Simulation summary

Formula, Symmetry, Case, Theory, Remark, Formation energy [eV]
monoclinic indium aluminum gallium nitride (In₂AlGaN₄), "Pm, monoclinic", "neutral interstitial indium, 32-atom supercell, elemental reference states", GGA-PBE, doubtful: it includes the strain energy of another functional's geometry, 9.22
hexagonal diamond Si, P63/mmc, "neutral O interstitial, 36-atom cell, from the pure elements", GGA-PBE, -, -2.50
trigonal TaWS₂Se₂, "P3m1, trigonal", "neutral sulfur on the selenium site (next to 3 W), 24-atom supercell, elemental reference states", vdW-DF-C09, doubtful: it includes the strain energy of another functional's geometry, -0.83
orthorhombic hafnium zirconium titanium oxide (HfZr₂TiO₈), "Cmmm, orthorhombic", "neutral titanium on the zirconium site, 24-atom supercell, elemental reference states", GGA-PBE, doubtful: it includes the strain energy of another functional's geometry, 1.04
half-Heusler ScNiSb, -, "neutral interstitial scandium, 24-atom supercell, elemental reference states", r²SCAN, -, 2.81
trigonal InGaSSe, "P3m1, trigonal", "neutral gallium vacancy defect (next to 1 Ga and 3 S), 32-atom supercell, elemental reference states", PBE+D3, doubtful: it includes the strain energy of another functional's geometry, 2.89
KCuH3, I4/mcm, "neutral C interstitial, 30-atom cell, from the pure elements", GGA-PBE, -, 1.27
anatase hafnium oxide, "I4₁/amd, tetragonal", "neutral hafnium vacancy defect, 30-atom cell, O-rich growth conditions", SevenNet-0 (machine-learned potential), -, 6.25
hexagonal zirconium niobium nitride (ZrNbN₂), "P6̄m2, hexagonal", "neutral niobium vacancy defect, 36-atom supercell, elemental reference states", r²SCAN, -, 3.37
L12 scandium trialuminide, -, "neutral scandium vacancy defect, 32-atom cell, Sc-rich growth conditions", GGA-PBE, doubtful: it includes the strain energy of another functional's geometry, 2.31
MgYAg, P31m, "neutral Y vacancy, 27-atom cell, from the pure elements", r²SCAN, -, 2.48
InTe, I4/mcm, "neutral In vacancy (10-fold site), 32-atom cell, In-rich", LDA, -, 0.32
orthorhombic strontium iridium oxide (Sr₃Ir₂O₇), "Ccce, orthorhombic", "neutral iridium vacancy defect, 48-atom supercell, elemental reference states", PET-OMAD-S (machine-learned potential), -, 1.19
ZrTiGe2O8, Immm, "neutral Zr vacancy, 48-atom cell, from the pure elements", GGA-PBEsol, -, 15.87
orthorhombic PZT 50/50 (Pb₂ZrTiO₆), "Pmm2, orthorhombic", "neutral interstitial oxygen, 30-atom supercell, elemental reference states", GGA-PBEsol, -, 0.73
monoclinic Mo₄S₃Se₄Te, "Pm, monoclinic", "neutral molybdenum vacancy defect (next to 3 S, 2 Se and 1 Te), 24-atom supercell, elemental reference states", LDA, doubtful: it includes the strain energy of another functional's geometry, 4.69